Calculated properties

According to r²SCAN, AlBNSb [Cm] (-2.25% uniaxial strain along [010], other dimensions held) has a ⟨dNN⟩ of 1.855 Å, a min. Sb–1NN distance of 2.228 Å and a maximum distance from Sb to its first-shell neighbors of 2.248 Å.

At the r²SCAN level, Au2Ag7Sn3 [Amm2, No. 38] (+3.6% shear deformation between [010] and [100]) shows a ⟨dNN⟩ of 2.898 Å, a min. Sn–1NN distance of 2.990 Å and a maximum distance from Sn to its first-shell neighbors of 3.199 Å.

According to GGA-PBE, MgAg3 [P6_3/mmc, No. 194] (at the lattice parameters of MgCd3) has a ⟨dNN⟩ of 3.125 Å and an average distance from the Ag site to its 12 nearest neighbors of 3.141 Å.

According to PBE+D3(BJ), HfReS2Se2 [P3m1, No. 156] (at the lattice parameters of MoReS2Se2) has a ⟨dNN⟩ of 2.480 Å and an average distance from the Hf site to its 6 nearest neighbors of 2.561 Å.

According to GGA-PBE, La2NiAl8 [P4/mmm] (+2.25% shear strain between [001] and [110]) has a ⟨dNN⟩ of 2.816 Å, a min. Al–1NN distance of 2.527 Å and a maximum distance from Al to its first-shell neighbors of 3.241 Å.

According to GGA-PBEsol, Ga3Al2As4Sb [R3m, No. 160] (ε_biax = +2.4% in the (0001) plane, all other strains zero) has a ⟨dNN⟩ of 2.494 Å, a min. Al–1NN distance of 2.486 Å and a maximum distance from Al to its first-shell neighbors of 2.685 Å.

At the GGA-PBE level, ordered Hf0.75Zr0.25O2 [Amm2, No. 38] (+2.25% shear deformation between [010] and [100]) shows a ⟨dNN⟩ of 2.066 Å, a min. O–1NN distance of 2.061 Å and a maximum distance from O to its first-shell neighbors of 2.079 Å.

At the GGA-PBE level, a two-dimensional crystal of NbMoSe4 shows a ⟨dNN⟩ of 2.564 Å, a thickness excluding van der Waals radii of 3.376 Å, a unit-cell parameter a of 3.405 Å, a b lattice parameter of 5.898 Å and an average distance from the Nb site to its 6 nearest neighbors of 2.596 Å.

At the r²SCAN level, CsFeS2 [Immm] (+1.5% uniaxial strain along [010], other dimensions held) shows a ⟨dNN⟩ of 2.551 Å, a min. S–1NN distance of 2.229 Å and a maximum distance from S to its first-shell neighbors of 2.240 Å.

According to PBE+D3(BJ), WMo2ReSe8 [Pmm2, No. 25] (ε_biax = +2% in the (010) plane, all other strains zero) has a ⟨dNN⟩ of 2.528 Å, a min. W–1NN distance of 2.540 Å and a maximum distance from W to its first-shell neighbors of 2.542 Å.

At the GGA-PBE level, WMo5N6 [C2/m] (+3.38% shear strain between [100] and [001]) shows a ⟨dNN⟩ of 2.149 Å, a min. Mo–1NN distance of 2.138 Å and a maximum distance from Mo to its first-shell neighbors of 2.225 Å.

At the GGA-PBEsol level, SnSiO4 [F-43m] (on the lattice of GeSiO4) (remark: doubtful) shows a ⟨dNN⟩ of 1.592 Å.

According to GGA-PBEsol, TaNbAsP [Imm2, No. 44] (ε_biax = -2.4% in the (100) plane, all other strains zero) has a ⟨dNN⟩ of 2.502 Å, a min. Nb–1NN distance of 2.478 Å and a maximum distance from Nb to its first-shell neighbors of 2.545 Å.

According to GGA-PBEsol, a two-dimensional crystal of Sb2Se3 (both in-plane lattice constants changed by +4%) has a ⟨dNN⟩ of 2.686 Å, a thickness excluding van der Waals radii of 5.617 Å, a min. Sb–1NN distance of 2.589 Å and a maximum distance from Sb to its first-shell neighbors of 3.082 Å.

According to GGA-PBEsol, Hg2CdTe3 [P3m1] (on the lattice of Hg2ZnTe3) has a ⟨dNN⟩ of 2.757 Å and an average distance from the Cd site to its 4 nearest neighbors of 2.754 Å.

According to GGA-PBE, MnFePtNi9 [P4mm, No. 99] (+3.6% shear deformation between [110] and [001]) has a ⟨dNN⟩ of 2.486 Å, a min. Mn–1NN distance of 2.493 Å and a maximum distance from Mn to its first-shell neighbors of 2.569 Å.

According to PBE+D3(BJ), 2H-WSe2 [P6_3/mmc, No. 194] (ε_biax = +1% in the (0001) plane, all other strains zero) has a ⟨dNN⟩ of 2.543 Å, a min. W–1NN distance of 2.543 Å and a maximum distance from W to its first-shell neighbors of 2.543 Å.

At the PBE+D3(BJ) level, ordered W0.5Mo0.5Se2 [P-6m2, No. 187] (ε_biax = +2% in the (0001) plane, all other strains zero) shows a ⟨dNN⟩ of 2.546 Å, a min. Mo–1NN distance of 2.542 Å and a maximum distance from Mo to its first-shell neighbors of 2.542 Å.

According to r²SCAN, PdPt2NiSi4 [Pm] (on the lattice of CoPt2NiSi4) has a ⟨dNN⟩ of 2.339 Å and an average distance from the Pd site to its 10 nearest neighbors of 2.575 Å.

According to PBE+D3(BJ), ordered GaTe0.5Se0.5 [R3m, No. 160] (ε_biax = +2% in the (0001) plane, all other strains zero) has a ⟨dNN⟩ of 2.530 Å, a min. Te–1NN distance of 2.660 Å and a maximum distance from Te to its first-shell neighbors of 2.660 Å.

At the GGA-PBEsol level, Au4InBi [R3] (on the lattice of Au4InSn) shows a ⟨dNN⟩ of 2.821 Å and an average distance from the Bi site to its 16 nearest neighbors of 3.258 Å.

According to GGA-PBE, Zr3WRu2Si3 [Amm2, No. 38] (ε_biax = +3% in the (001) plane, all other strains zero) has a ⟨dNN⟩ of 2.640 Å, a min. Ru–1NN distance of 2.497 Å and a maximum distance from Ru to its first-shell neighbors of 3.105 Å.

According to PBE+D3(BJ), HfSSe [C2/m] (+2.25% shear strain between [010] and [001]) has a ⟨dNN⟩ of 2.574 Å, a min. Hf–1NN distance of 2.537 Å and a maximum distance from Hf to its first-shell neighbors of 2.666 Å.

According to rev-vdW-DF2, PbCo2GeO6 [P4mm] (on the lattice of PbTi2GeO6) has a ⟨dNN⟩ of 1.933 Å and an average distance from the Co site to its first coordination shell of 1.715 Å.